DFT results

## Zr2CrN in R-3m
PBEsol results
density of states N(E) averaged over approximately EF ± 0.2 eV: 0.798 states/eV per atom
average band velocity magnitude at EF: 2.905 10⁵ m/s
spin polarisation in the vicinity of the Fermi level: -35.13 %
highest spin magnetic moment among all atomic sites: 1.792 μB

## Ca2ScSe3 in Immm
LDA results
density of states N(E) averaged over approximately EF ± 0.2 eV: 0.412 states/eV per atom

## L10 VPt, biaxially strained by +4.5% in the (100) plane, cell otherwise fixed
OFR2 results
density of states N(E) averaged over approximately EF ± 0.2 eV: 0.799 states/eV per atom
average band velocity magnitude at EF: 4.099 10⁵ m/s
strain energy per atom: 101.8 meV/atom
average of the two in-plane principal stresses (tension taken as positive): 23.67 GPa

## HfZrCo2Zn in Imm2, +2.25% uniaxial strain along [010]
HSE12s results
density of states N(E) averaged over approximately EF ± 0.2 eV: 0.586 states/eV per atom
strain energy per atom: 4.729 meV/atom
longitudinal stress in uniaxial tension (+) or compression (−): 4.288 GPa